Computed values

alpha-alumina, aluminum-site silver (Ag(Al)), in its lowest form at each charge | hybrid DFT (HSE06) (remark: the supercell may bias an open shell's anisotropy; not checked against measurements) | change in defect formation energy at -1.5% volumetric strain under hydrostatic deformation, charge state 0 223 meV | change in defect formation energy at +1.5% volumetric strain under hydrostatic deformation, charge state 0 -216 meV | change in defect formation energy at -2% biaxial strain in the (001) plane for charge state 0 485 meV | change in defect formation energy at +2% biaxial strain in the (001) plane for charge state 0 -480 meV | formation enthalpy change of the defect in charge state 0 with uniaxial loading along [100] to -1% strain, preferred orientation 85 meV | formation enthalpy change of the defect in charge state 0 with uniaxial loading along [100] to +1% strain, preferred orientation -84 meV
SiMe3Cl adsorbed on α-cristobalite SiO2(101) with 4.9 single silanols per nm², coverage 0.61 per nm², intact | r2SCAN+rVV10 | substrate deformation energy E_def,sub 0.18 eV | ΔE_def of the adsorbate 0.04 eV | E_int between the deformed adsorbate and surface -0.79 eV | ΔEc,nl on adsorption (nonlocal dispersion term) -0.28 eV
MoO2Cl2(ads) → MoO2Cl(ads) + Cl(ads) on MoSi2(112) (tetragonal, Si termination, O precoverage 7.3 nm⁻²), 1.24 nm² cell | RPBE//rev-vdW-DF2 (remark: the layer has a lower arrangement that the search missed; the surface itself rearranges; may include a further rebuilding of the surface) | transition-state energy referenced to the vapour-phase reactant -1.32 eV
monoclinic HfO2 in P21/c, interstitial Mn | DD-RSH-CAM (remark: a lower state may be missing; less sure for a partly filled d or f shell; a charge may not be stable; this method missed its lab check) | E(+/0) - E_VBM 5.88 eV | E_CBM - E(+/0) 0.90 eV | E(0/-) - E_VBM 6.00 eV | E_CBM - E(0/-) 0.78 eV
amorphous InGaZnO4 (cooled at 270 K/ps), O atom (bonded to 2 In and 1 Ga at 1.92 to 2.13 Å), defect-free, quenched sample 7 | DFT (r2SCAN) (remark: such values missed their lab check; a learned potential made the glass) | ¹⁷O quadrupolar coupling constant C_Q 5.67 MHz | quadrupolar asymmetry parameter ηQ 0.11
ferroelectric lithium tantalate, oxygen-site nitrogen (N(O)) | hybrid DFT (HSE06) (remark: a further charge may be stable; not checked against measurements) | most positive thermodynamically stable charge state 5 e | lowest value of q among the stable charge states -1 e
reaction Ru(cod)(CO)3* + O* → Ru(cyclo[CCH2CH2CHCHCH2CH2CH])(CO)3* + OH* on Ru(0001), cod: 1,5-cyclooctadiene | rev-vdW-DF2 (remark: this method missed its lab check; a ligand is bound by another atom than usual; only an estimate, as no saddle converged) | activation barrier from reactants adsorbed at infinite separation 1.99 eV
reaction MoCl5(gas) + 5/2 H2O(gas) ⟶ Mo(solid) + 5/4 O2(gas) + 5 HCl(gas) | CCSD(T) with measured sublimation enthalpies | ΔHr at 298 K 5.36 eV
Al adatom on the Al/Ru-terminated (211) surface of CsCl-type RuAl, ideal cut | RPBE (remark: not checked against measurements; this ideal face wouldn't be stable in equilibrium; uses lower magnetic states in which it wasn't relaxed) | 300 °C effective formation energy referred to the bulk crystal at stoichiometry -0.31 eV
gas-phase reaction Al(CH3CH2CH2CH2)(CH3)2 → Al(CH3)2 + CH3CH2CH2CH2 | a collision-limit estimate on r2SCAN-D4//PBE0-D3(BJ) with Lindemann falloff (remark: not checked against measurements) | log₁₀ kub (s⁻¹), upper bound at T = 300 °C and p(N2) = 100 Pa -7.4
dimerized Si(100) (2×1) with a monolayer of H, one on each dimer atom, C atom (in C8H11O2Si; bonded to 2 C and Si) of the adsorbed product of the step Si-H* + SiPh(OMe)3 → Si-SiPh(OMe)2* + MeOH, coverage 0.85 per nm² | r2SCAN ΔSCF on r2SCAN+rVV10 geometries (remark: not checked against measurements; the product may have lower forms) | core-level C 1s binding-energy shift (relative to C bonded to 2 C and Si in gaseous SiPh(OMe)3) -0.84 eV | initial-state part of the C 1s shift (relative to C bonded to 2 C and Si in gaseous SiPh(OMe)3) 0.43 eV | final-state (screening) part of the C 1s shift (relative to C bonded to 2 C and Si in gaseous SiPh(OMe)3) -1.27 eV
wz-GaN:Sr,Zr with 12.5% Sr and 12.5% Zr as percentages of all cation sites, stress-free, one quasi-random Ga36Sr6Zr6N48 cell, single domain | hybrid DFT (HSE06) (remark: not checked against measurements) | C11 253 GPa | C12 119 GPa | C13 103 GPa | C33 253 GPa | C44 68 GPa